Computed values

With r2SCAN, we obtain for SrMn5P3 (Cmcm) an average Bader charge of Sr of 1.41 e, an average Bader charge of Mn of 0.56 e and an average Bader charge of P of -1.40 e. With HSE06, we obtain for AgBi2CuO2Se2 (P-4m2) a calculated smallest direct gap of 1.35 eV, a calculated SOC-corrected band gap of 0.83 eV and a calculated minimum direct band gap with spin-orbit coupling of 0.93 eV. With r2SCAN, we obtain for Ra4La2RuSbO12 (R-3m) an occupation n_5s per Sb atom of 0.7, a VBM-referenced center of mass of the occupied Sb 5s partial DOS of -7.49 eV, an occupation n_5p per Sb atom of 1.1, a VBM-referenced center of mass of the occupied Sb 5p partial DOS of -4.35 eV, an occupation n_2p per O atom of 5.0 and a VBM-referenced center of mass of the occupied O 2p partial DOS of -2.15 eV. Calculations on Ca2TiTaO6 (P21/m) with r2SCAN+U shifted to the HSE06 gap yield a long-wavelength refractive index of 2.14, an ion-clamped dielectric constant of 4.58, a refractive index at 589 nm of 2.32, a double refraction at long wavelengths of 0.099, a double refraction for 589 nm light of 0.257 and a threshold energy for direct absorption of 1 per micrometer of 2.18 eV. With r2SCAN, we obtain for Hf3Ni7As4 (C2/m) an average volume per atom of 13.7 A^3/atom. Calculations on La12SnSi6 (Im-3) with r2SCAN yield a Bader volume averaged over La sites of 29.4 Å³, a Bader volume averaged over Sn sites of 49.8 Å³ and a Bader volume averaged over Si sites of 28.8 Å³. With r2SCAN, we obtain for CuAuGe (P4/nmm) a real dielectric function ε1(633 nm) of -13 and an imaginary relative permittivity (2nk) at 633 nm of 25. Calculations on TlU(PO4)2 (P-3m1) with r2SCAN+U yield a Bader volume averaged over Tl sites of 32.3 Å³, a Bader volume averaged over U sites of 15.5 Å³, a Bader volume averaged over P sites of 3.0 Å³ and a Bader volume averaged over O sites of 17.7 Å³. With r2SCAN, we obtain for Ba3Ga3Si2 (Cmcm) an absorption cross section per unit volume of a small sphere in water from 400 to 700 nm of 15 μm²/μm³ and an absorption cross section per unit volume of a small sphere in water from 700 to 1350 nm of 6.0 μm²/μm³. Calculations on Hf3ZrNi2 (Fmm2) with r2SCAN yield an absorption cross section per unit volume of a small sphere in water from 400 to 700 nm of 17 μm²/μm³ and an absorption cross section per unit volume of a small sphere in water from 700 to 1350 nm of 3.8 μm²/μm³. Calculations on the 151Eu Mössbauer spectrum of EuBiO2F (P21/m) with r2SCAN yield a europium isomer shift referenced to EuF3 of -8.3 mm/s. With r2SCAN, we obtain for Li3IO4 (Pmn21) an energy separation between the two highest valence bands of 0.00 eV. With r2SCAN, we obtain for La2Pt3Sn (P63/mmc) an unscreened free-carrier plasma energy ħω_p of 2.80 eV, a lowest of the three principal unscreened plasma energies of 1.61 eV, an energy of the lowest plasmon mode of 11.31 eV, a solar absorptivity of the opaque material of 47 %, a fraction of daylight transmitted by a 10-nm-thick film of 25 % and a width of the energy range where the principal components of Re ε differ in sign of 0.00 eV. Calculations on KBa2IO6 (R-3) with r2SCAN yield an enthalpy of formation of -1.94 eV per atom. With r2SCAN+U+rVV10 shifted to the HSE06 gap, we obtain for Cs3KMn2Cl8 (P-3m1) a threshold energy for direct absorption of 1 per micrometer of 5.59 eV, a calculated absorption edge offset above Eg of 0.18 eV, a threshold energy for direct absorption of 10 per micrometer of 6.79 eV, an α at 589 nm (direct transitions only) of 0.00 per μm and an ideal solar cell efficiency η (thickness L = 0.5 μm, direct absorption) of 0.0 %. With r2SCAN, we obtain for Y2RhAgAl4 (Amm2) a bulk modulus B of 92 GPa. With r2SCAN+rVV10 shifted to the HSE06 gap, we obtain for YAlSe3 (Pm) a refractive index at 589 nm in a direction 51° from the a axis of 2.33, a refractive index (589 nm, 26° from c) of 2.43 and a nb(589 nm) of 2.54. Calculations on Mg2Au (P-62m) with r2SCAN yield a real dielectric function ε1(633 nm) of -22 and an imaginary relative permittivity (2nk) at 633 nm of 17. With r2SCAN, we obtain for Ba3TaO6 (C2/m) an occupation n_5p per Ba atom of 5.9, a centre of gravity of the occupied Ba 5p states with respect to the Fermi energy of -10.60 eV, an occupation n_5d per Ta atom of 2.4, a centre of gravity of the occupied Ta 5d states with respect to the Fermi energy of -2.96 eV, an occupation n_2p per O atom of 5.1 and a centre of gravity of the occupied O 2p states with respect to the Fermi energy of -1.57 eV. With r2SCAN, we obtain for FeCu4ZnAl2 (P4/mmm) a real dielectric function ε1(633 nm) of -2.5 and an imaginary relative permittivity (2nk) at 633 nm of 13. With r2SCAN, we obtain for MoFeP2 (P63/mmc) a bulk modulus B of 189 GPa. With r2SCAN, we obtain for Rh5PdGa4 (P4/mmm) a CIELAB lightness of 78, a CIELAB a* of -1, a CIELAB b* of 3 and a C* (CIELAB color) of 3. With r2SCAN, we obtain for Ag3BiF6 (P21/c) an enthalpy of formation of -1.69 eV per atom. Calculations on MnNi4Zn (P-1) with r2SCAN yield a spontaneous magnetization of 0.98 T and a degree of spin polarisation at the Fermi energy of -48 %. With HSE06, we obtain for gillespite-type SrCrSi4O10 a calculated smallest direct gap of 4.33 eV. Calculations on LaAg4Zn8 (I4/mmm) with r2SCAN yield a worst-axis ρ0λ of 13.7 ×10⁻¹⁶ Ω m². Calculations on KMn(SO4)2 (P-1) with r2SCAN+U yield an effective hole mass at 9 degrees from the direction perpendicular to the a–c plane of 1.1 m_0 and a hole effective mass mh* at 7° from [100] of 4.9 m_0. Calculations on Na3Ca3GaP4 (P63mc) with r2SCAN yield a Bader volume averaged over Na sites of 10.7 Å³, a Bader volume averaged over Ca sites of 14.6 Å³, a Bader volume averaged over Ga sites of 14.0 Å³ and a Bader volume averaged over P sites of 41.0 Å³. With r2SCAN, we obtain for Ba2PbThO6 (P21/c) an electron effective mass for density of states calculations of 0.57 m_0, a CB effective density of states at room temperature of 1.1e+19 cm^-3, a gap to the next-higher conduction band of 0.00 eV, a hole effective mass mp* of 1.1 m_0, a valence-band density-of-states effective mass of 4.2 m_0 and a VB effective density of states at room temperature of 2.1e+20 cm^-3. Calculations on CaLaPtGa (Amm2) with r2SCAN yield an enthalpy of formation of -0.86 eV per atom. Calculations on Ti8ZnC4 (C2/m) with r2SCAN yield a CIELAB lightness of 72, a CIELAB a* of 1, a CIELAB b* of 2 and a C* (CIELAB color) of 3. Calculations on Na2CaRuO4 (Imma) with r2SCAN yield an average Bader charge of Na of 0.87 e, an average Bader charge of Ca of 1.52 e, an average Bader charge of Ru of 1.74 e and an average Bader charge of O of -1.25 e.